With DFT (r2SCAN), we obtain for the (20$\bar{2}$1) surface plane of ZrGa$_{2}$ in No. 194 a surface energy of 1.42 J/m2.
Calculations on the (100) surface plane of Ru$_{2}$Ir$_{2}$Si$_{3}$As in No. 14 with DFT (r2SCAN) yield a surface energy of 1.30 J/m2.
With r²SCAN+rVV10, we obtain for the (211) surface of SrBr2 in Pa-3 (remark: perhaps lowered by a distortion) a surface energy of 0.34 J/m2.
With DFT (PBEsol), we obtain for the (101) surface plane of Al$_{5}$Mo$_{7}$N$_{14}$ in No. 63 a surface energy of 2.68 J/m2.